Computed values

r²SCAN run on BiCuCl4 [P21/c] finished: bulk modulus B_0 = 12 GPa
r2SCAN+rVV10 run on ZnCN2 [I-42d], (110) surface finished: VBM depth below vacuum = 6.29 eV
r2SCAN+U+rVV10 run on Cu5CdSi8O20(OH)4 [P-1] (remark: the magnetic order is undecided) finished: magnetization M = 0.02 Bohr magnetons per atom
HSE run on Cu4Mg4NiO9 [C2/m] finished: magnetization M = 0.00 Bohr magnetons per atom
r²SCAN run on SnNb2O6 [R3] finished: E_f = -2.48 eV/atom
r2SCAN+U+rVV10 run on KNi2CoO4 [Cmmm] finished: V/N = 10.0 Å^3/atom
r²SCAN run on Li2BaRuSi [P4/nmm] finished: theoretical bandgap energy = 0.00 eV
r²SCAN run on Ag3Bi4AuCr16O56 [I4] finished: ρ = 4.38 g/cm^3, E_compound − E_competing phases = 12 meV per atom, cohesion energy = 4.53 eV/atom
r²SCAN run on La23TcO25(O2)11F [Pm] finished: shear elastic modulus = 49 GPa, Young's modulus of elasticity = 130 GPa
r²SCAN run on (10-11)-oriented Sr2Th3Si3C surface [P63/mcm] finished: E_surf = 0.99 J m-2
r2SCAN+rVV10 run on Be2AlSbTe2 [Imm2] finished: E_f = -0.33 eV/atom
r²SCAN run on CuMnS2 [C2/m] finished: magnetization M = 1.00 Bohr magnetons per atom
r2SCAN, against HSE06's band edges run on Ag2GeS3 [Cmc21], interstitial H atom finished: position of the defect's donor level below E_CBM = 0.30 eV, acceptor ionisation energy (E_A − E_V) = 1.33 eV, depth ΔE of the deepest defect level from the closer of E_c and E_v = 0.30 eV, ΔE_form(H_i, q = +1) at the VBM = 0.26 eV
r2SCAN+rVV10 run on MgZnTe2 [I-42d] finished: bulk modulus B_0 = 45 GPa
r²SCAN run on NaYIr3Si3 [P4/nmm] finished: magnetization M = 0.00 Bohr magnetons per atom
r2SCAN+rVV10 run on 1T-HfTe2 finished: shear elastic modulus = 21 GPa, Young's modulus of elasticity = 50 GPa
r²SCAN run on Rb2ClF·2H2O [Pmm2] finished: magnetization M = 0.00 Bohr magnetons per atom
r2SCAN+rVV10 run on TlNdP2S7 [P21/c] finished: V/N = 24.2 Å^3/atom
r²SCAN run on CeSi2 [P6/mmm] finished: magnetization M = 0.00 Bohr magnetons per atom
r²SCAN run on (201)-oriented PtGeSe surface [P213] finished: E_surf = 1.21 J m-2
r2SCAN+rVV10 run on TlInTe [P-3m1] finished: bulk modulus B_0 = 25 GPa
r²SCAN run on Ce2ZrO6 [P21/m] finished: ρ = 6.80 g/cm^3, E_compound − E_competing phases = 43 meV per atom, cohesion energy = 7.09 eV/atom
r2SCAN+rVV10 run on Rb2Co3Ni6In6Sn5 [R-3m] finished: bulk modulus B_0 = 50 GPa
HSE run on NdYAl2O6 [P21/m] (remark: 4f levels left out) finished: theoretical bandgap energy = 6.42 eV
r²SCAN run on pyroxene-type BiGaO3 finished: V/N = 13.9 Å^3/atom
r²SCAN run on ZnSc5GaAl4O16 [P2/m] finished: shear elastic modulus = 92 GPa, Young's modulus of elasticity = 239 GPa
r²SCAN run on Ca5Lu2O8 [Immm] finished: E_f = -3.36 eV/atom
r²SCAN run on Fe(SO4)F [P4/n] finished: magnetization M = 0.00 Bohr magnetons per atom
r²SCAN run on MgHfF6 [Fm-3m] finished: bulk modulus B_0 = 83 GPa
r²SCAN run on Ba2CdIn [Fm-3m] finished: ρ = 5.43 g/cm^3, E_compound − E_competing phases = 14 meV per atom, cohesion energy = 2.33 eV/atom, DOS at the Fermi level = 0.89 per eV per atom
r2SCAN+rVV10 run on Na2ZnSiSe3S [Pc] finished: ρ = 3.55 g/cm^3, E_compound − E_competing phases = 35 meV per atom, cohesion energy = 3.47 eV/atom
DD-RSH-CAM with spin-orbit coupling run on Li2AcInSe4 [Ama2] finished: theoretical bandgap energy = 3.27 eV